{"compound": "SrGaN", "space_group": "#129", "system": "(100) surface plane, 3.8 Å thick layer", "method": "mBEEF", "electron affinity [eV]": 1.61}
{"compound": "WIr2Ga", "system": "(110) slab, t ≈ 10 Å, outermost Ga atoms replaced with Sn", "method": "r²SCAN", "work function [eV]": 4.46}
{"compound": "Sn2InSbSe5", "space_group": "#4", "system": "thallium at the tin position (Tl_Sn) (2-fold site), substituted fraction x = 1/8", "method": "SevenNet-l3i5 (machine-learned potential)", "remark": "doubtful: it includes the strain energy of another functional's geometry", "substitution energy [eV]": -0.26}
{"compound": "Ca4Pt3", "space_group": "#166", "method": "HSE", "density of states within about 0.2 eV of the Fermi level [states/eV per atom]": 0.330}
{"compound": "bismuth(III) bromide", "space_group": "#148", "method": "rVV10", "bulk modulus [GPa]": 13}
{"compound": "Mg14NbGa", "space_group": "#187", "system": "neutral oxygen interstitial (O_i), 32-atom supercell, referenced to the pure elements", "method": "AM05", "remark": "doubtful: it includes the strain energy of another functional's geometry", "formation energy [eV]": -4.23}
{"compound": "Nb6Cr7", "space_group": "R-3m", "system": "(10-11) surface, 8.3 Å film", "method": "HISS", "theoretical band gap [eV]": 0.00}
{"compound": "Ge7Si2C3", "space_group": "Cm", "system": "neutral Si-on-Ge antisite (site 4 of 7), 36-atom cell, from the pure elements", "method": "HSE", "remark": "doubtful: it includes the strain energy of another functional's geometry", "formation energy [eV]": -0.54}
{"compound": "TlSe-type InGaTe2", "system": "(100) surface plane, 8.3 Å thick layer", "method": "r²SCAN", "ionization potential [eV]": 5.36}
{"compound": "VCuZn6", "space_group": "#123", "system": "neutral vanadium-site vacancy (v_V), 32-atom supercell, referenced to the pure elements", "method": "MACE-MPA-0 (machine-learned potential)", "remark": "doubtful: it relaxed to a cell whose proportions differ from the given one's by over 8%", "formation energy [eV]": 0.21}
{"compound": "Rh2Ga2Ge", "space_group": "P-3m1", "system": "(10-10) surface, 7.2 Å film", "method": "AM05", "remark": "doubtful: it includes the strain energy of another functional's geometry", "surface energy [J/m²]": 1.62}
{"compound": "β-Ga2Se3", "space_group": "Cc", "system": "Mo substituting for Ga (site 1 of 2), 1 in 12", "method": "r2SCAN+rVV10", "remark": "doubtful: it includes the strain energy of another functional's geometry", "substitution energy [eV]": 2.50}
{"compound": "Sr3Ag8In3", "space_group": "#12", "system": "neutral antisite indium on the silver sublattice (In_Ag) (6-fold site), 28-atom supercell, referenced to the pure elements", "method": "DFT-LDA", "remark": "doubtful: it includes the strain energy of another functional's geometry", "formation energy [eV]": -0.57}
{"compound": "Zr4ZnGa", "space_group": "I422", "system": "neutral Zr interstitial, 24-atom cell", "method": "HSE", "density of states within about 0.4 eV of the Fermi level [states/eV per atom]": 0.638}
{"compound": "Ti2Ta", "space_group": "#191", "system": "(10-11) surface plane, 6.8 Å thick layer", "method": "r²SCAN", "remark": "doubtful: the cells may differ in a second way, such as a distortion that only some of them made, so their differences needn't come from the stated change", "surface energy [J/m²]": 2.26}
{"compound": "Zr3Nb2N5", "space_group": "C2/m", "system": "(100) surface, 18.4 Å film", "method": "r²SCAN", "work function [eV]": 4.50}
{"compound": "Sr2IrN2", "space_group": "#139", "system": "neutral nitrogen-site vacancy (V_N), 25-atom supercell", "method": "r²SCAN", "density of states within about 0.4 eV of the Fermi level [states/eV per atom]": 0.685}
{"compound": "AlGa3NPAs2", "space_group": "#8", "method": "PET-MAD-S 1.6 (machine-learned potential)", "volume [Å³ per atom]": 18.7}
{"compound": "BaSrZrTaO6", "space_group": "#216", "method": "r2SCAN+D3(BJ)-ATM", "volume [Å³ per atom]": 13.9}
{"compound": "Ba2SrMg", "space_group": "P4mm", "system": "(110) surface, 9.0 Å film", "method": "HSE", "remark": "doubtful: it includes the strain energy of another functional's geometry", "surface energy [J/m²]": 0.34}
{"compound": "Mg2RuIn", "space_group": "#194", "system": "lead at the indium position (Pb_In), substituted fraction x = 1/8", "method": "r²SCAN", "density of states within about 0.4 eV of the Fermi level [states/eV per atom]": 0.527}
{"compound": "Fe3Al2Si3", "space_group": "#2", "system": "hafnium at the iron position (Hf_Fe) (12-fold site), substituted fraction x = 1/12", "method": "HSE", "remark": "doubtful: it includes the strain energy of another functional's geometry", "substitution energy [eV]": 3.50}
{"compound": "NaAuI4O12", "space_group": "#1", "system": "zirconium at the iodine position (Zr_I) (site 2 of 4), substituted fraction x = 1/8", "method": "vdW-DF-C09", "net spin moment of the cell [μB]": 1, "largest spin moment on one atom [μB]": 0.284}
{"compound": "WSi4C5", "space_group": "P3m1", "system": "B substituting for Si (site 2 of 4), 1 in 16", "method": "HSE", "density of states within about 0.4 eV of the Fermi level [states/eV per atom]": 0.104}
{"compound": "Lu2Zr2O7", "space_group": "#12", "system": "(110) surface plane, 10.9 Å thick layer", "method": "r2SCAN+D3(BJ)-ATM", "theoretical band gap [eV]": 4.01}
{"compound": "Ge6SSeTe4", "space_group": "#1", "system": "neutral tellurium-site vacancy (V_Te) (site 1 of 4), 24-atom supercell", "method": "r2SCAN+rVV10+SOC", "theoretical widest gap near the Fermi level [eV]": 0.316, "theoretical gap between filled and empty levels [eV]": 0.316}
{"compound": "InGaAs2", "space_group": "I-42d", "system": "(110) surface, 12.5 Å film", "method": "HSEsol", "theoretical band gap [eV]": 1.36, "experiment": "bulk Ga0.5In0.5As (alloy, F-43m): band gap = 0.81 eV"}
{"compound": "VMo3", "space_group": "#225", "system": "niobium at the vanadium position (Nb_V), substituted fraction x = 1/8", "method": "GGA-PBEsol", "substitution energy [eV]": 0.20}
{"compound": "wurtzite manganese monoselenide", "system": "(10-10) surface plane, 7.2 Å thick layer", "method": "SCAN+rVV10", "remark": "not the ground state; doubtful: it includes the strain energy of another functional's geometry", "surface energy [J/m²]": 0.51}
{"compound": "Al6P5As", "space_group": "#21", "system": "mercury at the aluminum position (Hg_Al) (next to 1 As and 3 P), substituted fraction x = 1/24", "method": "r²SCAN", "lattice constant a [Å]": 5.539, "lattice constant b [Å]": 16.56, "lattice constant c [Å]": 5.518, "mean distance from the doped site to its 4 nearest neighbours [Å]": 2.543, "change in volume per atom [%]": 0.805}
{"compound": "Sc4C2SbTe", "space_group": "P-6m2", "system": "neutral Sb-on-Sc antisite (site 2 of 2), 32-atom cell, from the pure elements", "method": "MACE-MPA-0 (machine-learned potential)", "formation energy [eV]": 3.05}
{"compound": "PdSnSe3", "space_group": "#12", "system": "aluminum at the palladium position (Al_Pd), substituted fraction x = 1/6", "method": "GGA-PBEsol", "remark": "doubtful: it includes the strain energy of another functional's geometry", "substitution energy [eV]": -0.31}